Computed values

At the HSE06 level, substitutional Ir on the Si site in ordered Ge₀.₂₅Si₀.₇₅ (space group P-4m2) (at the 1c position of the ordered alloy, a site surrounded by 4 Si at 2.36 Å on average, with chemical potentials set to their elemental values) (remark: a hybrid suits this metal reservoir poorly; not checked against measurements) shows an E_form (EF at midgap) of 0.49 eV, a lowest-formation-energy charge state at midgap of 0.00 e, a formation energy (charge +1, Fermi level at VBM) of 0.04 eV, a formation energy (charge 0, Fermi level at VBM) of 0.49 eV and a formation energy (charge -1, Fermi level at VBM) of 1.20 eV.
According to HSE06, substitutional Ag on the Al site in CuAu-ordered Ga₀.₅Al₀.₅As (ordered structure, atoms exchanged with the bulk elements) (remark: not checked against measurements) has an E_form (EF at midgap) of 2.77 eV, a lowest-formation-energy charge state at midgap of -2 e, a formation energy (charge +1, Fermi level at VBM) of 3.26 eV, a formation energy (charge 0, Fermi level at VBM) of 3.29 eV, a formation energy (charge -1, Fermi level at VBM) of 3.77 eV and a formation energy (charge -2, Fermi level at VBM) of 4.62 eV.
According to rev-vdW-DF2 with HSE06 band edges, a P interstitial in ferroelectric orthorhombic hafnium(IV) oxide (chemical potentials referenced to the elemental phases) (remark: a lower state may be missing; not checked against measurements) has an E_form (EF at midgap) of 5.24 eV and a lowest-formation-energy charge state at midgap of 3 e.
At the HSE06 level, substitutional Ru on the Mo site in molybdenite (moly disulfide) (space group P6₃/mmc) (chemical potentials referenced to the elemental phases) (remark: a hybrid suits this metal reservoir poorly; not checked against measurements) shows an E_form (EF at midgap) of 2.78 eV, a lowest-formation-energy charge state at midgap of 0.00 e, a formation energy (charge +1, Fermi level at VBM) of 2.46 eV and a formation energy (charge 0, Fermi level at VBM) of 2.78 eV.